Simulation summary

clean Pt(111) compared with amorphous SiO2 with an OH density of 4.1 nm⁻², initial uptake of MoCl5 after the inhibitor trimethoxy(propyl)silane (100 Pa; a layer with a one-molecule gap in each cell wherever it stays), precursor partial pressure 10 Pa by transition-state theory on r²SCAN+rVV10 (no better than guessing on published processes) (remark: this method missed its lab check on sticking probabilities; first steps on ideal surfaces, not a film's selectivity; one patch of a glass that a learned potential made; the slab has a lower form; this approach missed its lab check on selectivity; uptake on Pt(111) is rough; uptake on SiO2 may be too low) → log10[uptake rate on Pt(111) / uptake rate on SiO2] at 250 °C 1.0, log10[uptake rate on Pt(111) / uptake rate on SiO2] at 400 °C 1.8, log10[uptake rate on Pt(111) / uptake rate on SiO2] at 550 °C 2.2